optPBE-vdW gives MgO (-1% uniaxial strain parallel to [001]) a strain energy per atom of 0.810 meV per atom and a tension-positive uniaxial stress of -2.564 GPa.